First-principles data

r²SCAN+rVV10 run on rubidium tetrabromoaurate(III) (P2_1/c, monoclinic) finished: rms displacement along one axis at 0 K (Rb) = 0.060 Å, rms displacement along one axis at 0 K (Au) = 0.040 Å, rms displacement along one axis at 0 K (Br) = 0.056 Å